Simulation summary

r²SCAN+U run on SrCuHg2F8 [P-1] finished: sizes of spin moments (with spin-orbit coupling, Cu) = 0.78 μB, net spin moment (with spin-orbit coupling) = 1.00 μB per formula unit
r²SCAN run on monoclinic OsLuSr₂O₆ [No. 14] finished: sizes of spin moments (with spin-orbit coupling, Os) = 1.31 μB